DFT results

Q: What does Boltzmann equation in r2SCAN+rVV10 give for Ag3AuIn2Ga2Te8 (P-4)?
A: The ratio of maximum to minimum directional lattice thermal conductivity at 300 K from the Boltzmann transport equation with the r2SCAN functional is 1.18, the 300 K lattice thermal conductivity (LTC) in the lowest-κ direction from r2SCAN Boltzmann transport calculations is 0.50 W m-1 K-1, the average relative linewidth ⟨Γ/ω⟩ at 300 K from the r2SCAN phonon Boltzmann equation is 5.80 % and the Tr(κL)/3 at 300 K from DFT (r2SCAN) and the Boltzmann transport equation is 0.56 W m-1 K-1.